Simulation summary

* Y6Au2TeSe3 (space group C2/m): r²SCAN+rVV10 imaginary part of the interband dielectric function at 3 eV 4.5, imaginary part of the interband dielectric function at 5 eV 8.0
* Cs2BO3 (space group P63/mmc): r²SCAN shifted to the HSE06 gap calculated E_onset − E_g 0.09 eV, direct-transition absorption onset at α = 10 × 10⁴ cm⁻¹ 2.09 eV, ideal solar conversion efficiency of a 0.5 micron thick PV cell without phonon-assisted absorption 14.1 %
* orthorhombic VOF₃ (space group Pna2₁): r²SCAN+rVV10 shifted to the HSE06 gap direct-transition absorption onset at α = 1 × 10⁴ cm⁻¹ 5.14 eV, calculated E_onset − E_g 0.03 eV, direct-transition absorption onset at α = 10 × 10⁴ cm⁻¹ 5.80 eV, 589 nm absorption coefficient due to k-conserving transitions 0.00 per μm, ideal solar conversion efficiency of a 0.5 micron thick PV cell without phonon-assisted absorption 0.0 %
* triclinic C₁₂H₁₄N₂O₃S₃ (space group P1̄): HSE06 hybrid DFT calculated bandgap energy 3.4 eV
* monoclinic Pa₃Cs₂O₈ (space group C2/m): r2SCAN meta-GGA magnitude of m_s(Pa) with SOC 0.21 Bohr magnetons, net spin magnetisation including spin-orbit coupling 0.85 μB per formula unit
* Ba6AsP2Cl3 (space group C2/m): r²SCAN+rVV10 electron effective mass m_e* at 2° from the (001) normal 0.46 m_0, electron effective mass perpendicular to that direction 0.48 m_0
* Mn2RuZnN (space group P4/mmm): r2SCAN meta-GGA σ_abs/V for a small spherical nanoparticle in water at λ = 400–700 nm 14 μm²/μm³, σ_abs/V for a small spherical nanoparticle in water at λ = 700–1350 nm 4.8 μm²/μm³
* trigonal CrMo₂ (space group P3̄m1): r2SCAN meta-GGA imaginary part of the interband dielectric function at 3 eV 26, imaginary part of the interband dielectric function at 5 eV 16